Computed values

Q: What does LDA give for rutile titanium(IV) oxide (remark: without LO-TO splitting)?
A: The highest zone-center phonon frequency is 816 cm⁻¹.
Experimentally, it has a highest zone-centre phonon of 826 cm⁻¹ (rutile, single crystal, B2g mode).

Task: estimate the LDA result for trigonal ZnMgAsI (P3m1, No. 156) (remark: without LO-TO splitting).
Answer: highest zone-center phonon frequency 357 cm⁻¹

Q: What does LDA give for trigonal Ta2W (P-3m1, No. 164) (remark: without LO-TO splitting)?
A: The highest zone-center phonon frequency is 171 cm⁻¹.

Q: What does PBE give for tetragonal ordered Mg0.75Zn0.25O (P4/mmm, No. 123) (-1.2% strain applied along the [001] axis) (remark: without LO-TO splitting)?
A: The highest zone-center phonon frequency is 606 cm⁻¹.

Task: estimate the revPBE+D3(BJ) result for an atomically thin sheet of germanium (Ge) (remark: without LO-TO splitting).
Answer: highest zone-center phonon frequency 327 cm⁻¹

Q: What does MACE-MPA-0 (machine-learned potential) give for Mg2SnSiN4 (Pc) (remark: without LO-TO splitting)?
A: The highest zone-center phonon frequency is 740 cm⁻¹.

Q: What does PBE give for cubic SnHfSr2O6 (Fm-3m, No. 225) (remark: without LO-TO splitting)?
A: The highest zone-center phonon frequency is 807 cm⁻¹.

Q: What does LDA give for trigonal ordered Ga0.5Al0.5Sb (P3m1, No. 156) (remark: without LO-TO splitting)?
A: The highest zone-center phonon frequency is 324 cm⁻¹.

Task: estimate the optB88-vdW result for orthorhombic MoW2Si6 (C222, No. 21) (-0.5% strain applied along the [001] axis) (remark: without LO-TO splitting).
Answer: highest zone-center phonon frequency 407 cm⁻¹

Q: What does PET-OMat-S (machine-learned potential) give for cubic ordered InAs0.25Sb0.75 (P-43m, No. 215) (lattice fixed to that of Ga4AsSb3) (remark: without LO-TO splitting)?
A: The highest zone-center phonon frequency is 249 cm⁻¹.

Task: estimate the PET-OMat-S (machine-learned potential) result for In4P2AsSb (Pm) (remark: without LO-TO splitting).
Answer: highest zone-center phonon frequency 283 cm⁻¹

Q: What does PET-OMat-S (machine-learned potential) give for hcp metallic silver (remark: without LO-TO splitting)?
A: The highest zone-center phonon frequency is 158 cm⁻¹.

Q: What does SevenNet-l3i5 (machine-learned potential) give for rhombohedral AlSc3O6 (R3, No. 146) (remark: without LO-TO splitting)?
A: The highest zone-center phonon frequency is 645 cm⁻¹.

Q: What does Tersoff (force field) give for monoclinic ordered Ge0.125Si0.875 (Pm, No. 6) (+4.5% shear deformation between [010] and [100]) (remark: without LO-TO splitting)?
A: The highest zone-center phonon frequency is 535 cm⁻¹.

Q: What does CHGNet 0.3.0 (machine-learned potential) give for orthorhombic ordered Sn0.5Ge0.5O2 (Cmmm, No. 65) (remark: without LO-TO splitting)?
A: The highest zone-center phonon frequency is 734 cm⁻¹.

Task: estimate the PBEsol result for D022 tantalum trialuminide (I4/mmm, No. 139) (+2% axial strain along [110] at fixed cross-section) (remark: without LO-TO splitting).
Answer: highest zone-center phonon frequency 362 cm⁻¹